Simulation summary

LDA (VWN) run on Rb2ScRuO6 (Fm-3m), on the lattice of K2ScRuO6 finished: density of states within about 0.2 eV of the Fermi level = 0.380 states/eV per atom
SevenNet-0 (machine-learned potential) run on ScNbMn2 (P4/mmm) finished: formation energy = -0.08 eV per atom
PET-OMat-S (machine-learned potential) run on Cu3Fe2Co (Pm) finished: lowest optical phonon at the zone centre (negative if imaginary) = 57.80 cm⁻¹
DFT-r2SCAN run on W3Sn (Pm-3n) finished: bulk modulus = 261 GPa
PET-OMAD-S (machine-learned potential) run on In4Al3As4Sb3 (R3m) finished: volume = 28.5 Å³ per atom
PET-OMat-S (machine-learned potential) run on YCuSTe (P21/c), sheared by +1.5% between the [010] and [100] axes finished: energy relative to the unstrained cell = 0.434 meV/atom, shear stress = 0.442 GPa
OFR2 run on K5Br4I (C2/m) finished: electron effective mass = 0.38 electron masses
DFT-PBEsol run on GdCoGe3 (Pmn21) finished: density of states within about 0.2 eV of the Fermi level = 0.385 states/eV per atom, spin polarisation near the Fermi level = -10.35 %, shear modulus (Hill average) = 61.25 GPa, Young's modulus (Hill average) = 153.5 GPa, largest spin moment on one atom = 6.939 μB, energy relative to the I4mm structure = 48.85 meV/atom
SCAN run on Li2SrGeSe4 (I-42m), at p = 2 GPa finished: hole mass (harmonic mean over directions) = 0.605 m_e
DFT-r2SCAN run on IrGe2 (Fm-3m) finished: density of states within about 0.2 eV of the Fermi level = 0.401 states/eV per atom, mean Fermi velocity = 7.454 10⁵ m/s, shear modulus (Hill average) = 25.79 GPa, Young's modulus (Hill average) = 73.39 GPa, elastic constant C11 = 186.3 GPa, elastic constant C12 = 144.1 GPa
r2SCAN+D4 run on gamma-magnesium hydride, uniaxial strain ε = -0.8% along [010] finished: electron effective mass = 0.53 electron masses
DFT-HSE06 run on Sr2TaNO3 (Immm), at p = 8 GPa (remark: doubtful) finished: electron effective mass = 0.27 electron masses